First-principles data

Compound, Space group, System, Method, Remark, Result
K₂ZnSnSe₄, I4̄2m, -, SevenNet-0 (machine-learned potential), -, K0 18 GPa
ordered Sr₁.₅Ca₁.₅Zn, P2/m, -, BEEF-vdW, doubtful: it includes the strain energy of another functional's geometry, energy relative to the ordered Pmma structure -0.353 meV atom⁻¹
Mn₄GeC₂As, P6̄m2, -, r2SCAN meta-GGA, -, average DOS within approximately ±0.2 eV of the Fermi level 0.489 states/eV per atom; spin polarization around the Fermi energy 1.00 %; maximum atom-resolved spin moment 2.355 Bohr magnetons
cubic pyrochlore calcium pyrotantalate, -, +1.6% [111] uniaxial strain, HSEsol, -, computed minimum direct band gap 3.692 eV